{"formula": "L12 TiRh₃", "case": "Pd replacing Rh (Pd(Rh)), 1-in-24 replacement", "xc": "r2SCAN+SOC", "DOS within ~0.4 eV of EF [states/eV per atom]": 0.822}
{"formula": "monoclinic H₂MnP₂O₇", "sg": "C2/c, monoclinic", "xc": "HISS", "calculated largest eigenvalue gap in the neighborhood of the Fermi level [eV]": 6.801, "calculated energy separation between the highest filled and lowest empty states [eV]": 6.801, "maximum atom-resolved spin moment [μ_B]": 4.428}
{"formula": "tetragonal Fe₆Co₂N", "sg": "I4/mmm, tetragonal", "xc": "MACE-MPA-0 (machine-learned potential)", "average volume per atom [Å³/atom]": 11.0}
{"formula": "hexagonal Ru₂CoNi(11-20) surface", "sg": "P-6m2, hexagonal", "case": "3.9 Å thick layer", "xc": "r2SCAN", "magnetic moment [μ_B/atom]": 1.03}
{"formula": "hexagonal NbCrGaC", "sg": "P6₃mc, hexagonal", "case": "Se replacing C (Se(C)), 1-in-8 replacement", "xc": "PBEsol", "DOS within ~0.4 eV of EF [states/eV per atom]": 0.687}
{"formula": "monoclinic Cu₂NiPd₄", "sg": "C2/m, monoclinic", "xc": "PBEsol", "DOS within ~0.4 eV of EF [states/eV per atom]": 1.196, "spin polarization near the Fermi level [%]": -26.44, "maximum atom-resolved spin moment [μ_B]": 0.672, "ΔH_mix relative to Cu₂Pd₅ (C2/m) and Cu₂Ni₅ (C2/m) [meV atom⁻¹]": 10.61}
{"formula": "tetragonal Ga₅PSb₄", "sg": "I-4, tetragonal", "case": "Ge replacing Ga (Ge(Ga)) (next to 4 Sb), 1-in-20 replacement", "xc": "PBEsol", "remark": "doubtful", "energy of substitution [eV]": 0.76}
{"formula": "tetragonal MgHgTe₂", "sg": "I-42d, tetragonal", "xc": "PBEsol", "elastic stiffness constant C13 [GPa]": 33.75, "elastic stiffness constant C33 [GPa]": 49.79, "elastic stiffness constant C44 [GPa]": 17.88, "ν (Hill average)": 0.353, "longitudinal wave speed cL in a polycrystal [km/s]": 3.067, "transverse sound velocity vt of the polycrystalline aggregate [km/s]": 1.460}
{"formula": "YbAuSb", "case": "thin (10-10)-oriented layer, ≈8-Å-thick layer", "xc": "MS-B86bl", "DOS within ~0.2 eV of EF [states/eV per atom]": 0.144}
{"formula": "cubic NiPd₇Cu₄Sn₄", "sg": "P-43m, cubic", "xc": "r2SCAN", "remark": "doubtful: the cell and its end members may not have kept one structure", "ΔH_mix relative to Ni₂CuSn (Fm-3m) and Pd₂CuSn (Fm-3m) [meV atom⁻¹]": 10.52}
{"formula": "monoclinic CaCuF₅", "sg": "C2/c, monoclinic", "case": "O replacing F (O(F)) (site 1 of 3), doped with 5% oxygen", "xc": "r2SCAN", "remark": "not the ground state", "net spin magnetisation per cell [μ_B]": 9, "maximum atom-resolved spin moment [μ_B]": 1.261}
{"formula": "hexagonal NaCaLuH₆", "sg": "P-6, hexagonal", "case": "neutral He at an interstitial site (Heᵢ), calculated in a cell of 27 atoms", "xc": "r2SCAN50", "calculated largest eigenvalue gap in the neighborhood of the Fermi level [eV]": 6.977, "calculated energy separation between the highest filled and lowest empty states [eV]": 6.977}